Computed values

Compound & Functional & Remark & Result \\
\hline
Ru diffusion along the Σ5 (310)[001] symmetric tilt grain boundary in fcc Rh & r²SCAN & this method missed its lab check & activation energy including any defect formation (along [001]) 1.49 eV \\
Ti diffusion along the [1$\bar{2}$10] symmetric tilt boundary with a (10$\bar{1}$2) boundary plane in hcp Ru & RPBE & the same calculation in r2SCAN missed its lab check & activation energy including any defect formation (along [1-210]) 3.46 eV; activation energy including any defect formation (along [10-1-1]) 3.89 eV \\
in-plane Mg diffusion in the Σ5 (310)/[001] symmetric tilt GB of BCC Mo & RPBE & the same calculation in r2SCAN missed its lab check; may depend on the cell's width & activation energy including any defect formation (along [001]) 2.80 eV; activation energy including any defect formation (along [1-30]) 2.80 eV; activation energy in the easiest direction minus the bulk's -1.07 eV; activation energy in the easiest direction minus the bulk's, plus the segregation energy -1.28 eV \\